Calculated properties

rhombohedral aluminum (space group R-3m, rhombohedral) (at p = 5 GPa) was studied in EAM (force field), where its enthalpy relative to the bcc structure equals -28.17 meV/atom.